First-principles data

amorphous SiO2 with 4.1 Si-CH3 per nm², C atom (in C12H28HfO4; bonded to H, O and 2 C; one of 4 alike) of reacted Hf(OiPr)4 (split into C9H21HfO3 (on O) and C3H7O (on Si)), coverage 0.34 per nm² by r²SCAN ΔSCF on r²SCAN+rVV10 geometries (remark: its lab check passed, but had no case like this; one small patch, and a learned potential made the glass; other products may be lower) -> C 1s BE (vs. E_vac of the adsorbate-free surface, one-point calibration to experiment) 291.38 eV
clean (-111)-oriented monoclinic ZrO2 surface, C atom (in C4H9O; bonded to O and 3 C) of reacted tBuOH (split into C4H9O (on Zr) and H (on O)), coverage 0.75 per nm² by PBEsol ΔSCF on r²SCAN+rVV10 geometries (remark: its lab check passed, but had no case like this; other products may be lower) -> C 1s BE (vs. E_vac of the adsorbate-free surface, one-point calibration to experiment) 291.43 eV